formula	case	theory	remark	built-in voltage V$_{bi}$ (top minus bottom electron barrier, D = 0) [V]
short-circuited Pt(111)/wurtzite Al$_{0.67}$Sc$_{0.33}$N(0001)/Pt(111) capacitor	8 cation planes thick, ordered alloy with zigzag chains of the rarer cation, fcc Pt strained to fit the film, abrupt single-domain model, with W in place of the metal of the electrode's first plane at its top interface	r²SCAN+rVV10	not checked against measurements; an electrode reconstructed; such voltages were far off in lab checks, mostly with the wrong sign	-0.89
shorted capacitor of wurtzite Al0.67Sc0.33N (0001) on Pt(111) and under Hf-ended HfN(111)	8 cation planes thick, ordered alloy with zigzag chains of the rarer cation, fcc Pt and rock-salt HfN strained to fit the film, abrupt single-domain model	PBEsol on r²SCAN+rVV10 geometries	not checked against measurements; a band edge may be pinned at the Fermi level; such voltages were far off in lab checks, mostly with the wrong sign	-1.20
polar Pca2_1 HfO$_{2}$(001) slab between the (110) faces of two tungsten electrodes shorted together	8 cation planes thick, bcc W strained to fit the film, abrupt single-domain model, polarization counted from cubic fluorite, with 1 O removed for each outermost cation at its top interface	LDA on r²SCAN+rVV10 geometries	not checked against measurements; such voltages were far off in lab checks, mostly with the wrong sign	-0.71
zero-bias junction of w-Al$_{0.67}$Sc$_{0.33}$N(0001) with Ti-terminated TiN(111) on both sides	8 cation planes thick, ordered alloy with zigzag chains of the rarer cation, rock-salt TiN strained to fit the film, single domain, with 1/3 O added for each outermost cation at its top interface	PBEsol on r²SCAN+rVV10 geometries	not checked against measurements; the electrode is strained by up to 5.6%; an interface reacted; sensitive to spin; carriers spilled into the film in r2SCAN+rVV10, so barriers and fields reflect a pinned band edge, not the interface; such voltages were far off in lab checks, mostly with the wrong sign	-0.47
polar Pca2_1 ZrO$_{2}$(001) slab between the (110) faces of two tungsten electrodes shorted together	8 cation planes thick, bcc W strained to fit the film, abrupt single-domain model, polarization counted from cubic fluorite, with 1/2 O removed and 1/2 F added for each outermost cation at its top interface	RPBE on r²SCAN+rVV10 geometries	not checked against measurements; such voltages were far off in lab checks, mostly with the wrong sign	-0.24
polar Pca2_1 HfO$_{2}$(001) slab between the (110) faces of two molybdenum electrodes shorted together	8 cation planes thick, bcc Mo strained to fit the film, abrupt single-domain model, polarization counted from cubic fluorite, with 1/2 O added and 1/2 H added for each outermost cation at its top interface	TASK on r²SCAN+rVV10 geometries	not checked against measurements; such voltages were far off in lab checks, mostly with the wrong sign	-0.26
a shorted capacitor of polar (Pca21) Hf0.5Zr0.5O2 (001) between Mo(110) electrodes	8 cation planes thick, ordered alloy, bcc Mo strained to fit the film, abrupt single-domain model, polarization counted from cubic fluorite, with Ti in place of all the outermost cations at its top interface	PBEsol on r²SCAN+rVV10 geometries	not checked against measurements; such voltages were far off in lab checks, mostly with the wrong sign	0.05
short-circuited TaN(111)/Hf$_{0.5}$Zr$_{0.5}$O$_{2}$(001)/TaN(111) capacitor with a polar Pca2_1 film and Ta-terminated electrodes	8 cation planes thick, ordered alloy, rock-salt TaN strained to fit the film, abrupt single-domain model, polarization counted from cubic fluorite, with 1/2 O added and 1/2 H added for each outermost cation at its top interface	r²SCAN+rVV10	not checked against measurements; an electrode reconstructed; such voltages were far off in lab checks, mostly with the wrong sign	-0.49
a shorted capacitor of tetragonal (P4mm) PbTiO3 (001) between Al(001) electrodes	16 cation planes thick, ending in TiO2 below and PbO above, fcc Al strained to fit the film, abrupt single-domain model	RPBE on r²SCAN+rVV10 geometries	not checked against measurements; carriers spilled into the film in r2SCAN+rVV10, so barriers and fields reflect a pinned band edge, not the interface; an electrode reconstructed; sensitive to the k-mesh; such voltages were far off in lab checks, mostly with the wrong sign	0.62
metal-ferroelectric-metal stack of (111)-oriented Pca2_1 Hf$_{0.5}$Zr$_{0.5}$O$_{2}$ and Ir(111) electrodes at zero bias	6 cation planes thick, ordered alloy, fcc Ir strained to fit the film, abrupt single-domain model, polarization counted from cubic fluorite, with 1 O added for each outermost cation at its top interface	RPBE on r²SCAN+rVV10 geometries	not checked against measurements; such voltages were far off in lab checks, mostly with the wrong sign	0.82
metal-ferroelectric-metal stack of (111)-oriented Pca2_1 Hf$_{0.5}$Zr$_{0.5}$O$_{2}$ and Pt(111) electrodes at zero bias	6 cation planes thick, ordered alloy, fcc Pt strained to fit the film, abrupt single-domain model, polarization counted from cubic fluorite, with 1/2 N added for each outermost cation at its top interface	LDA on r²SCAN+rVV10 geometries	not checked against measurements; an electrode reconstructed; such voltages were far off in lab checks, mostly with the wrong sign	0.09
polar Pca2_1 HfO$_{2}$(111) slab between the (0001) faces of two ruthenium electrodes shorted together	6 cation planes thick, hcp Ru strained to fit the film, abrupt single-domain model, polarization counted from cubic fluorite, with 1/2 O removed for each outermost cation at its top interface	r²SCAN+rVV10	not checked against measurements; such voltages were far off in lab checks, mostly with the wrong sign	-0.26
shorted MFM stack of RuAl(110)/o-Hf$_{0.5}$Zr$_{0.5}$O$_{2}$(001) (Pca21)/RuAl(110)	8 cation planes thick, ordered alloy, CsCl-type RuAl strained to fit the film, abrupt single-domain model, polarization counted from cubic fluorite, with 1/2 F added for each outermost cation at its top interface	r²SCAN+rVV10	not checked against measurements; such voltages were far off in lab checks, mostly with the wrong sign	0.14